Simulation summary

LiRuGa2 (space group Fm-3m), relaxed using the r2SCAN functional by PBEsol + Boltzmann transport with a constant mean free path (remark: the same calculation in r2SCAN missed its lab check; the mean Hall coefficient's sign depends on the scattering that is assumed) → ordinary RH (295 K, B → 0) -0.579 ×10⁻¹⁰ m³/C
gas-phase dissociation Ni(MeCp)(OH) → Ni(MeCp) + OH by PBE0-D3(BJ)//ωB97X-D3(BJ) (remark: not checked against measurements) → bond dissociation energy at 0 K 4.10 eV
slab model of the monoclinic Hf0.5Zr0.5O2 (111) surface (P21/c, free-standing, 3 cation layers), Hf/Zr/Hf/Zr plane sequence, bare faces by HSE06 on r2SCAN+rVV10 geometries (remark: not checked against measurements; the k-mesh can miss a band edge) → energy from the valence band maximum to the vacuum level (average of both surfaces) 7.77 eV, depth of the conduction band minimum below the vacuum level, averaged over both faces 2.37 eV, calculated band gap (counting any surface states) 5.41 eV
zirconium dodecaboride (ZrB12) (space group Fm-3m), relaxed using the r2SCAN functional by PBEsol + Boltzmann transport with a constant mean free path (remark: the same calculation in r2SCAN missed its lab check) → single-band carrier concentration at 295 K from the absolute value of the mean RH 2.71 ×10²² cm⁻³, Hall mobility per nanometre of carrier mean free path (T = 295 K) 1.76 cm² V⁻¹ s⁻¹
dissociative attachment process e + SbO2 → O⁻ + SbO in the gas phase by r2SCAN-D4//ωB97X-D3(BJ) (remark: not checked against measurements) → 0 K thermochemical limit for the reaction 1.78 eV
a single Co adatom on one layer of pseudomorphic Nb on Mo(110) by RPBE (remark: not checked against measurements; functionals disagree on its spin; the added element's arrangement is assumed) → adatom migration barrier for hopping in the most favorable direction 0.442 eV
antipolar orthorhombic (Pbca) HfO2 with Sn on 3.12% of the cation sites and uncompensated vacancies on 1.56% of the O sites, stress-free, one quasi-random Hf31SnO63 cell by HSE06 on r2SCAN+rVV10 geometries (remark: not checked against measurements) → top of the occupied states relative to that of the polar Pca2_1 phase, anion-aligned 0.05 eV, CBM relative to the polar Pca21 phase's CBM, anion-aligned -0.06 eV
amorphous HfO2 with a surface OH density of 6.7 nm⁻², surface Hf atom (bonded to 6 O, and to Cl of the adsorbate; 1.3 Å below the adsorbate-free surface's top heavy atom) beside reacted Si(nPr)Cl3 (split into C3H7Cl2Si (on O) and Cl (on Hf)), surface concentration Γ = 0.84 nm⁻² by HSE06 ΔSCF on r2SCAN+rVV10 geometries (remark: its lab check passed, but had no case like this; one small patch, and a learned potential made the glass; other products may be lower; less sure for a transition metal in a compound) → EB(Hf 4f7/2) − EB(substrate Hf 4f7/2) 0.99 eV
one hafnium atom on a free-standing, defect-free graphene sheet, at the transition state for crossing the sheet by r2SCAN+rVV10 → vertical distance from the sheet midplane 0.50 Å, Bader charge on the Hf atom 2.10 e, closest Hf–C distance 2.01 Å, E_def(sheet) 13.82 eV
Ta-terminated rock-salt TaN(111) / L12 Al3Sc(111) junction, sequence from the lowest layer up, 13:4 near-coincidence of surface cells, strains within 1.6%, 14° rotation between one crystal's close-packed rows and the next's by r2SCAN (remark: an idealized interface) → bottom TaN net charge per area (Bader partitioning) -2.5 e/nm², net Bader charge per unit area of the upper Al3Sc 2.5 e/nm²
inverse perovskite Ti3InC, relaxed using the r2SCAN functional by HSE06 + Boltzmann transport with a constant mean free path (remark: not checked against measurements) → orbital contribution to the transverse MR ratio (3-axis avg., B·λ = 100 T·nm) 0.23 %, orbital contribution to the transverse MR ratio (3-axis avg., B·λ = 1000 T·nm) 15 %, longitudinal orbital magnetoresistance Δρ/ρ at Bℓ = 100 T nm, averaged over three axes 0.024 %, longitudinal orbital magnetoresistance Δρ/ρ at Bℓ = 1000 T nm, averaged over three axes 1.1 %
CH3CH(CH3)CH3(ads) on β-Mo2N(001) (Mo/N-term.) by optB88-vdW//rev-vdW-DF2 (remark: the same calculation in rev-vdW-DF2 missed its lab check on binding energies) → ΔG of adsorption at 200 °C and a pressure of 10 Pa, harmonic adsorbate model 0.48 eV, ΔG of adsorption at 300 °C and a pressure of 10 Pa, harmonic adsorbate model 0.71 eV, ΔG of adsorption at 400 °C and a pressure of 10 Pa, harmonic adsorbate model 0.93 eV
Ge on Sn's site beside a vacancy of S in free-standing monolayer 1T-SnS2 by HSE06 (remark: not checked against measurements) → formation energy when neutral (from diamond-structure Ge, α-Sn and α-S) 2.28 eV
dried amorphous SiO2, with strained, exposed Si and 1.4 free OH per nm², BCl3 adsorbed, 1.45 nm² cell by transition-state theory on r2SCAN+rVV10 (remark: not checked against measurements; one patch of a glass that a learned potential made; the slab has a lower form) → Arrhenius activation energy for molecular desorption (250 °C) 0.49 eV, log10 of the attempt frequency for molecular desorption in s⁻¹ at 250 °C 16.8, log10 of the rate constant for non-dissociative desorption in s⁻¹ at 150 °C 11.0, log10 of the rate constant for non-dissociative desorption in s⁻¹ at 250 °C 12.1, log10 of the rate constant for non-dissociative desorption in s⁻¹ at 350 °C 12.9
reactant complex of the gas-phase protolysis WOCl4 + (CH3)2NNH2 → WO(CH3N(CH3)NH)Cl3 + HCl, 2S+1 = 1 by ωB97X-D3(BJ) → W-Cl bond length (bond that breaks during the reaction) 2.31 Å, Mayer bond order of the W–Cl bond broken in the reaction 1.06, H-N bond length (bond that breaks during the reaction) 1.02 Å, Mayer bond order of the H–N bond broken in the reaction 0.96, W-N bond distance (bond that forms during the reaction) 2.44 Å, W–N Mayer BO (bond made in the reaction) 0.31
ZrTiAs (space group I4/mmm), relaxed using the r2SCAN functional by r2SCAN with spin–orbit coupling → vF (Fermi-surface average) 4.53 ×10⁵ m/s
clean (2 × 1) Si(001) surface, band of the C-Si stretch of SiH bonded to C and two Cl (mixed with the skeletal bend at C bonded to four Si; one mode per cell) at the reacting site after the step SiH2Cl2(g) → SiHCl2* + H* (at the two atoms of one dimer (bare Si and bare C)), 2.4 nm² supercell by r2SCAN+rVV10 (remark: the product may have lower forms) → harmonic wavenumber 820 cm^-1, harmonic frequency with H replaced by D 808 cm^-1
MgPd5P (space group P4/mmm), relaxed using the r2SCAN functional by HSE06 → resistivity–mean free path product for transport along a, constant-λ approximation 22.1 ×10⁻¹⁶ Ω m², ρ₀λ product along c (constant mean free path approximation) 14.7 ×10⁻¹⁶ Ω m², product of bulk resistivity and electron mean free path ρ0λ (constant λ, conductivity averaged over directions) 18.9 ×10⁻¹⁶ Ω m²
free pair of neutral chromium and mercury atoms, lowest electronic state found, head-on collision, vs. center-of-mass energy by scalar-relativistic ωB97M-V (remark: not checked against measurements) → closest-approach distance at 1000 eV 0.651 Å, closest-approach distance at 3000 eV 0.4682 Å
amorphous InGaZnO4 (a-InGaZnO4), O atom (neighbours Ga at 1.97 Å (which has 5 O), Zn at 2.11 Å (5 O), In at 2.16 Å (5 O), In at 2.33 Å (4 O); 3.54 Å from the defect) at an O vacancy (charge 0; the missing O was bonded to 2 In, 1 Ga and 1 Zn; nearest metals In at 1.9 Å, Zn at 2.0 Å, Ga at 2.0 Å, In at 2.1 Å and Zn at 3.3 Å) by LAK with a full core hole on r2SCAN geometries (remark: such values missed their lab check; a learned potential made the glass) → oxygen K-edge absorption threshold shift ΔE relative to the same atom in the absence of the defect -0.12 eV, defect-induced shift of the same atom's O K-edge absorption centroid -0.15 eV
B1-MgO/B1-BeO (001) superlattice, period of 2 + 1 cation planes, relaxed to zero stress by r2SCAN+rVV10 (remark: not checked against measurements; the rock-salt cell is probably only metastable; functionals give different forms of the rock-salt cell) → formation energy from 0.667 MgO (rock salt) + 0.333 BeO (wurtzite) 392.6 meV per formula unit
amorphous InGaZnO_x (In/Ga/Zn molar ratio 2/3/1), Ga atom (bonded to 4 O; to 5 O without the defect; 2.46 Å from the defect) at an O vacancy holding two H (charge +2; as one H on metal and a hydroxyl; the missing O was bonded to 1 In and 2 Ga; nearest metals Ga at 2.0 Å, In at 2.0 Å, Ga at 2.5 Å, Zn at 3.5 Å and Ga at 3.5 Å) by LAK on r2SCAN geometries (remark: such values missed their lab check; a learned potential made the glass) → ⁷¹Ga quadrupole coupling C_Q (eQV_zz/h) 12.0 MHz
TiN (100), bare, trimethoxy(phenyl)silane adsorbed, 1.16 nm² surface unit cell by rev-vdW-DF2//r2SCAN+rVV10 (remark: not checked against measurements; crowded by its periodic images) → molecular adsorption energy (negative if bound) -2.04 eV
hexagonal gallium nitride, As at the Ga position, charge state +2, free-carrier scattering neglected, defect concentration 1 × 10²⁰ cm⁻³ by r2SCAN + T-matrix and Boltzmann transport (remark: this method missed its lab check on dopants that give free carriers) → average phonon-defect scattering rate at 1 THz due to the mass difference only 0.00026 ns⁻¹, average phonon-defect scattering rate at 1.5 THz due to the mass difference only 0.0014 ns⁻¹, average phonon-defect scattering rate at 2 THz due to the mass difference only 0.0046 ns⁻¹, average phonon-defect scattering rate at 3 THz due to the mass difference only 0.031 ns⁻¹, average phonon-defect scattering rate at 4 THz due to the mass difference only 0.19 ns⁻¹, average phonon-defect scattering rate at 6 THz due to the mass difference only 0.73 ns⁻¹
hexagonal close-packed ruthenium, vacancy-Mn pair (V_Ru–Mn_Ru), ground-state configuration along the migration path by PBEsol → local moment of the impurity atom 1.7 Bohr magnetons, difference in total spin moment between the defective and perfect supercells, M(defect) − M(perfect) 1.4 Bohr magnetons
Si–N bond cleavage by HF together with H3O⁺ in the silicon nitride cluster model Si(NHSiH3)2F-NHSiH3 in aqueous solution, 3 extra explicit H2O, [preassociated etchant] = 1 M, associative mechanism by DLPNO-CCSD(T)/CBS//B3LYP-D4 plus ωB97M-V/SMD solvation (remark: this method missed its lab check) → ΔG(separated reactants → product complex) at 25 °C -81.8 kJ mol⁻¹
MeC(NMe)2* + H2O2* → MeC(NMe)(NHMe)* + OOH* on Cu(111), HMe-amd: N,N'-dimethylacetamidine, Me-amd: N,N'-dimethylacetamidinate by rev-vdW-DF2 (remark: this method missed its lab check; a lower minimum lies just before the saddle; the top lies below the separated reactants or products) → barrier height from the separately adsorbed reactants -0.07 eV
reaction P2* → 2 P* on Al-terminated γ-TiAl(110) by RPBE//rev-vdW-DF2 → activation energy from the adsorbed reactant 0.51 eV
substoichiometric polar Pca2_1 Hf0.75Zr0.25O2 with uncompensated oxygen vacancies occupying 1.56% of the O sublattice, fully relaxed Hf24Zr8O63 supercell, one special quasi-random structure by r2SCAN+rVV10 (remark: not checked against measurements) → a-axis lattice parameter 5.241 Å, lattice parameter b 5.029 Å, c lattice parameter 5.045 Å
fcc cobalt, substitutional Cr impurity by PBEsol (remark: the same calculation in RPBE missed its lab check) → elastic dipole P, with Pij = P δij (positive for expansion of the host) -1.0 eV
the gas-phase reaction [InMe2(NH2)]2 → 2 InMe2(NH2) by r2SCAN-D4//PBE0-D3(BJ) (remark: not checked against measurements) → Δ_dissH(298 K) 206.4 kJ mol⁻¹
bimolecular gas-phase insertion step SiCl2 + SiH2I2 → SiHCl2SiHI2 by transition-state theory with Eckart tunneling on ωB97M-V//ωB97X-D3(BJ) (remark: this method missed its lab check on rates; may be far slower at low pressure) → log₁₀ reaction probability per collision (100 °C, high-pressure limit) -16.1, log₁₀ reaction probability per collision (200 °C, high-pressure limit) -13.9, log₁₀ reaction probability per collision (300 °C, high-pressure limit) -12.5, log₁₀ reaction probability per collision (400 °C, high-pressure limit) -11.5